Calculated properties

At the r2SCAN+rVV10 level, the band of the C-H stretch of CH2 bonded to C and N (the higher in wavenumber of 2 such; one mode per cell) at the reacting site after the step O-H* + Hf(NEtMe)4 → O-Hf(NEtMe)3* + HNEtMe on amorphous SiO2 with 4.1 OH per nm² (1.5 nm² cell) (remark: such values missed their lab check in r2SCAN+rVV10; one small patch, and a learned potential made the glass; the product may have lower forms) shows a harmonic frequency of 2984 1/cm, a 0→1 transition wavenumber (Morse oscillator estimate) of 2851 1/cm and a vibrational wavenumber in the harmonic approximation with hydrogen exchanged for deuterium of 2208 1/cm.
At the r²SCAN level, N on Si's site next to a vacancy of Si in diamond cubic Si (space group Fd-3m) (charge 0, Cs symmetry, local vibrational mode: the highest of 2) shows a harmonic vibrational frequency of 673 1/cm, a harmonic mode frequency ω (64-site supercell, Brillouin zone sampled at one point) of 668 1/cm and a ν̃_harm (¹⁴N → ¹⁵N at the defect's N) of 655 1/cm.
At the rev-vdW-DF2 level, the band of the O-H stretch of OH bonded to Hf (one mode per cell) at the reacting site before the step O-H* + WF6 → O-WF5* + HF on hydroxyl-terminated monoclinic HfO2(-111) with 2.3 terminal and 2.3 bridged OH per nm² (lateral cell size 1.3 nm²) (remark: such values missed their lab check in r2SCAN+rVV10) shows a harmonic frequency of 3684 1/cm.
According to rev-vdW-DF2, the band of the bend of NH bonded to two Si (the lower in wavenumber of 2 such; one mode per cell) at the reacting site before the step N-H* + SiMe2(NMe2)2 → N-SiMe2(NMe2)* + HNMe2 on (0001) surface of β-Si3N4 bearing 6.0 NH2 and 6.0 NH per square nanometer (lateral cell size 1.5 nm²) (remark: such values missed their lab check in r2SCAN+rVV10; less sure, as it couples to atoms that were held) has a harmonic frequency of 781 1/cm.